Relaxed structures from a DFT study of the reaction CH3OH* + I* → CH3O* + HI* on Mo(110) precovered with 5.3 I per nm²

They can include metastable forms and reference structures, such as a clean host or a free molecule. Learned potentials proposed many of the starting structures, and made any amorphous part.

A slab (I6Mo64), relaxed in rev-vdW-DF2 with the first 32 atoms held:
70
Lattice="10.9074 0 0 -3.6358 10.2836 0 0 0 25" pbc="T T F"
Mo 0 0 6
Mo 2.727 0 6
Mo 5.454 0 6
Mo 8.181 0 6
Mo -0.909 2.571 6
Mo 1.818 2.571 6
Mo 4.545 2.571 6
Mo 7.272 2.571 6
Mo -1.818 5.142 6
Mo 0.909 5.142 6
Mo 3.636 5.142 6
Mo 6.363 5.142 6
Mo -2.727 7.713 6
Mo 0 7.713 6
Mo 2.727 7.713 6
Mo 5.454 7.713 6
Mo 0.909 1.285 8.226
Mo 3.636 1.285 8.226
Mo 6.363 1.285 8.226
Mo 9.089 1.285 8.226
Mo 0 3.856 8.226
Mo 2.727 3.856 8.226
Mo 5.454 3.856 8.226
Mo 8.181 3.856 8.226
Mo -0.909 6.427 8.226
Mo 1.818 6.427 8.226
Mo 4.545 6.427 8.226
Mo 7.272 6.427 8.226
Mo -1.818 8.998 8.226
Mo 0.909 8.998 8.226
Mo 3.636 8.998 8.226
Mo 6.363 8.998 8.226
Mo 0.907 5.149 10.449
Mo 2.737 7.706 10.414
Mo 8.17 7.719 10.414
Mo -0.907 10.277 10.45
Mo 5.445 0.008 10.479
Mo 8.165 0.004 10.462
Mo -0.899 2.563 10.463
Mo 1.818 2.571 10.479
Mo 4.536 2.58 10.464
Mo 7.272 2.57 10.482
Mo -1.81 5.134 10.479
Mo 3.652 5.147 10.468
Mo 6.378 5.137 10.463
Mo 0 7.713 10.473
Mo 5.454 7.712 10.465
Mo 7.255 10.279 10.468
Mo 0.938 1.24 12.565
Mo 6.316 1.328 12.606
Mo 8.226 3.811 12.605
Mo 2.696 3.901 12.565
Mo 1.848 6.411 12.643
Mo 7.237 6.439 12.646
Mo -0.981 6.464 12.562
Mo 4.502 6.479 12.581
Mo 6.408 8.943 12.581
Mo -1.848 9.014 12.644
Mo 0.982 8.96 12.562
Mo 3.67 8.986 12.643
Mo 3.642 1.276 12.746
Mo 9.065 1.269 12.735
Mo -0.003 3.866 12.744
Mo 5.477 3.871 12.733
I 0.371 5.799 14.949
I -0.369 9.629 14.949
I 7.332 0.26 14.988
I -0.158 2.005 14.981
I 3.792 3.14 14.982
I 7.215 4.88 14.989
